Calculated properties

PET-OMAD-S (machine-learned potential) run on LiAsSe2 (Cc) finished: ΔE_f = -0.6 eV per atom
DFT (PBEsol) run on Ca2ZrTiO6 (P4/mmm) (remark: doubtful: it includes the strain energy of another functional's geometry) finished: ΔE_f = -3.2 eV per atom